With transition-state theory with Eckart tunneling on PBE0-D3(BJ)//ωB97X-D3(BJ), we obtain for Mo(CH2CHCH2)4 + CH3OH → Mo(CH2CHCH2)3(CH3O) + CH3CHCH2 (gas-phase protonolysis) (remark: the same calculation in ωB97M-V missed its lab check on rates) a log10 of the high-pressure-limit rate constant (cm³ molecule⁻¹ s⁻¹) at 100 °C of -22.9, a log10 of the high-pressure-limit rate constant (cm³ molecule⁻¹ s⁻¹) at 200 °C of -21.1, a log10 of the high-pressure-limit rate constant (cm³ molecule⁻¹ s⁻¹) at 300 °C of -19.9 and a log10 of the high-pressure-limit rate constant (cm³ molecule⁻¹ s⁻¹) at 400 °C of -19.0.
Calculations on B on Ga's site next to Ga on As's site in zinc-blende GaAs in F-43m (charge +1, spin 1/2, about Cs symmetry, nucleus: Ga with 1 B at 2.09 Å and 2 Ga at 2.57 Å, part of the defect and with the most spin) with PBEsol on HSE06 geometries (remark: probably depends on the cell's size; the isotropic part lacks core polarization) yield a gallium-69 contact hyperfine constant of -16.8 MHz and a dipolar hyperfine coupling T(⁶⁹Ga) (A∥ = A_iso + 2T) of 57.2 MHz.
With HSE06 on r2SCAN geometries, we obtain for an O atom (bonded to 3 In and 1 Zn; 2.61 Å from the defect) at an O vacancy holding one H (charge -1; as H on metal; the missing O was bonded to 4 In; nearest metals In at 2.2 Å, In at 2.3 Å, In at 2.5 Å, In at 2.6 Å and Ga at 3.5 Å) in a-In–Ga–Zn–O with cation ratio In:Ga:Zn = 3:1:1 (remark: such values missed their lab check; a learned potential made the glass; it may ionize in a larger cell; metals trap two of the electrons, and in HSE06 such forms are almost never as stable as charge +1) a ¹⁷O quadrupole coupling C_Q (eQV_zz/h) of 2.72 MHz.
Calculations on a Si dangling bond (backed by one Ge, one O and one Si) with P in place of the Si (charge 0; 0.5 Å into the Si0.5Ge0.5 from the Si0.5Ge0.5/SiO2 interface at the channel's upper face; nearest its centre are P at 0.0 Å, O at 1.7 Å and Si at 2.3 Å) in a stack of HfO2/SiO2 on s-Si0.5Ge0.5(001) (pseudomorphic to Si) with PBEsol on HSE06 geometries (remark: atoms' shifts narrowly missed their lab check; one small model of the interface; the alloy is an ordered stand-in) yield an initial-state contribution to the defect-induced Si 2p binding-energy shift ΔEB, averaged over 2 atoms 3.9 Å from the defect center (algebraically higher of 2 distinct shifts at that distance) of 0.04 eV.
With r2SCAN-D4//ωB97X-D3(BJ), we obtain for gaseous IrCp(CO)(thf) (name: carbonyl(cyclopentadienyl)(tetrahydrofuran)iridium) (remark: not checked against measurements) a vertical ionisation energy (VIE) of 6.02 eV, an adiabatic ionisation energy of 5.84 eV, an adiabatic electron affinity for forming the anion as weakly bound fragments of 0.95 eV and a VDE (fragmented anion, loosely held together) of 1.99 eV.
With DFT-r2SCAN, we obtain for InSb (F-43m) with Si replacing 3.12% of the Sb atoms (4.5×10²⁰ cm⁻³) (neutral dopant superlattice, r2SCAN+rVV10 cell parameters of the undoped host) (remark: not checked against measurements) an average relative change in lattice parameter for an unconstrained cell of -0.269 %, a linear lattice strain per unit dopant concentration of -5.96 Å³ and a calculated lattice-strain component of ΔEg upon doping of 0.049 eV.
Calculations on GaP (F-43m) with In replacing 3.12% of the Ga atoms (7.7×10²⁰ cm⁻³) (without spin-orbit coupling, periodic arrangement of neutral dopant atoms, undoped bulk r2SCAN cell dimensions) with TASK on r2SCAN geometries (remark: the same calculation in HSE06 missed its lab check) yield a calculated ΔEg on doping (host-like band edges) of -0.014 eV.
With DFT-r2SCAN, we obtain for polar orthorhombic (Pca21) HfO2 with Lu on 6.25% of the cation sites and compensating vacancies on 1.56% of the O sites ((111) film, -2% biaxial strain, Hf30Lu2O63 SQS cell, homogeneous polarization switching with polar and spacer layers interchanged) (remark: not checked against measurements) a ΔEsw (switching barrier) of 60.7 meV per formula unit, an energy offset of the reversed-polarization state from the starting state, without dopant migration of 15.7 meV per formula unit and a Psp (half the switching charge along c) of 52.1 μC/cm2.
Calculations on the reaction W((CH3)3CN)2(N(CH3)2)2(g) + 12 HCOOH(g) → W(s) + 24 CO(g) + 27 H2(g) + 2 N2(g) with optB88-vdW//rev-vdW-DF2 (remark: this method missed its lab check, putting depositions too far uphill) yield an electronic energy of reaction of 33.70 eV, a reaction free energy ΔG(T = 200 °C, pi = 1 bar for each gas) of 0.96 eV, a reaction free energy ΔG(T = 300 °C, pi = 1 bar for each gas) of -4.45 eV and a reaction free energy ΔG(T = 400 °C, pi = 1 bar for each gas) of -9.90 eV.
Calculations on intact adsorbed Hf(MeCp)2Me(OMe) on hydroxylated α-Al2O3(0001) surface with 15.3 bridging OH groups per nm² (adsorbate coverage of 0.73 per nm²) with r2SCAN on r2SCAN+rVV10 geometries yield a ΔE_vac (adsorbate-covered minus adsorbate-free surface) of 0.13 eV.
Calculations on a substitutional aluminum impurity at the zirconium site paired with a substitutional tungsten impurity at the hafnium site in ordered Hf0.5Zr0.5O2 in Pc, monoclinic (polar orthorhombic phase, Hf and Zr in alternate (001) planes, charge -3, spin 1, about C1 symmetry, nucleus: Zr with 7 O at 2.06 to 2.45 Å and 1 W at 2.77 Å, 2.77 Å from the atom with the most spin) with DD-PBE0 on HSE06 geometries (remark: not checked against measurements) yield an e²qQ/h (⁹¹Zr) of 32.2 MHz.
Calculations on the etch step *TaCl2 + *Cl → TaCl3(g) (the Ta is an adatom, and takes Cl from the terrace) on Ta(110) with 0.8 Cl per nm² on its terrace (1.23 nm² cell) with transition-state theory on rev-vdW-DF2//r2SCAN+rVV10 (remark: not checked against measurements; a higher saddle may lie on the way; the products lie above the transition state; the saddle may be that of another motion) yield a log10 of the barrier-crossing rate constant in s⁻¹ at 25 °C of 0.6, a log10 of the barrier-crossing rate constant in s⁻¹ at 250 °C of 5.8 and a log10 of the barrier-crossing rate constant in s⁻¹ at 600 °C of 8.6.
Calculations on interstitial nickel in rutile (TiO2) with DFT-HSE06 (remark: a lower state may be missing; not converged with the cell's size; less sure for a partly filled d or f shell; a charge may not be stable; the host's gap is unsure; this method missed its lab check) yield an Ec − ε(+/2+) of 0.06 eV.
Calculations on beryllium diffusion by exchange with a vacancy in OsAl in Pm-3m, cubic (replacing aluminum, with an aluminum-site vacancy as its partner) with RPBE on r2SCAN geometries (remark: not checked against measurements; an upper bound; activation energies built on it missed their lab check) yield a 3D migration barrier of 3.36 eV and a maximum saddle-point energy of the dopant-moving jumps, with the lowest dopant–vacancy pair as zero of 2.86 eV.
Calculations on the reaction SiH3N(CH3)2* → N(CH3)2* + SiH3* on Ni/Si-terminated NiSi(111) precovered with 1.9 (Cp) per nm² (1.54 nm² cell) with rev-vdW-DF2 (remark: a lower path, on which other bonds change too, may exist) yield a length of the breaking N-Si bond in the transition state of 2.02 Å, a magnitude of the TS imaginary frequency with the slab atoms held fixed of 138 cm⁻¹, a q_Bader(ads) at the TS of -0.41 e and a ΔE_ZPE‡ for the forward reaction of -0.01 eV.
With DFT-HSE06, we obtain for a substitutional carbon impurity at the nitrogen site paired with a substitutional germanium impurity at the aluminum site in AlN (charge -1, spin 1/2, about Cs symmetry, nucleus: Ge with 1 C at 1.91 Å and 3 N at 2.02 to 2.05 Å, part of the defect and with the most spin) (remark: this charge is never the stable one) an e²qQ/h of ⁷³Ge of 92.6 MHz, a quadrupolar asymmetry parameter ηQ of 0.10, a net spin within the atom's Voronoi cell of 0.287 electrons, a s contribution to the site's PAW-sphere spin magnetisation of 0.135 electrons, a local p-channel spin population (PAW-sphere projection) of 0.061 electrons and a d-orbital spin population in the atom's PAW sphere of 0.008 electrons.